{"formula": "α-cristobalite SiO2(101) with 4.9 single silanols per nm²", "case": "band of the Si-O stretch of OH bonded to Si (mixed with the motion of the slab's own bonds; one mode per cell) at the reacting site after the step O-HfCl3* + H2Se → O-HfCl2(SeH)* + HCl (earlier: HfCl4 binds at O-H and loses Cl as HCl), 1.6 nm² cell", "xc": "HSE06-D3(BJ)", "remark": "such values missed their lab check in r2SCAN+rVV10; the product may have lower forms", "harmonic vibrational frequency [cm⁻¹]": 954}